DFT results

I-42d AgAlTe2(103) on I-42d AgInSe2(103), fit 3 by r2SCAN+rVV10 with HSE06 band edges (remark: not checked against measurements) -> barrier height for holes going from the film to the substrate 0.35 eV, barrier height for electrons going from the substrate to the film 1.43 eV
CuAu(101)–berlinite-structured AlPO<sub>4</sub>(10−12) interface by r2SCAN+rVV10 -> interface distance d<sub>int</sub> 2.03 Å
Si channel with an amorphous Hf<sub>0.8</sub>Mg<sub>0.2</sub>O<sub>1.1</sub>N<sub>0.47</sub> dielectric by r²SCAN (remark: a learned potential made the glass; this method failed its lab check) -> mass density of the insulator 8.526 g/cc, high-frequency dielectric constant of the insulator 4.753
Al<sub>x</sub>Ga<sub>1−x</sub>N (x = 0.75)/GaN heterojunction, pseudomorphic on AlN(0001) by HSE06 + SOC -> barrier height for electrons going from the first layer to the second layer -0.947 eV, calculated band gap E<sub>g</sub> of the first layer 5.042 eV, calculated band gap E<sub>g</sub> of the second layer 3.325 eV
P-3m1 HfS<sub>2</sub>(0001)/R-3m Bi<sub>2</sub>Te<sub>2</sub>S(0001) junction by r2SCAN+rVV10 -> work per unit area to separate the interface into two free surfaces 0.24 J m-2, closest atomic contact across the interface 3.58 Å, interfacial dipole energy 0.11 eV
Ag(111)–rock salt-structured NaF(001) interface by r2SCAN+rVV10 with HSE06 band edges -> E<sub>c</sub> − E<sub>F</sub> at the interface 4.33 eV
Si<sub>1−x</sub>Ge<sub>x</sub> (x = 0.5)/Si<sub>1−x</sub>Ge<sub>x</sub> (x = 0.15625) heterojunction, pseudomorphic on Si<sub>0.5</sub>Ge<sub>0.5</sub>(001) by HSE06 + SOC -> barrier height for electrons going from the first layer to the second layer -0.312 eV, barrier height for holes going from the first layer to the second layer 0.192 eV, calculated band gap E<sub>g</sub> of the first layer 0.968 eV, calculated band gap E<sub>g</sub> of the second layer 0.849 eV
film of I4/mmm La<sub>2</sub>BiO<sub>2</sub>(103) on P4<sub>2</sub>/mnm MgF<sub>2</sub>(100) by r2SCAN+rVV10 with HSE06 band edges (remark: this method failed a lab check: a barrier's change between two metals on one substrate) -> E<sub>c</sub> − E<sub>F</sub> at the interface 2.68 eV, E<sub>F</sub> − E<sub>v</sub> at the interface 6.95 eV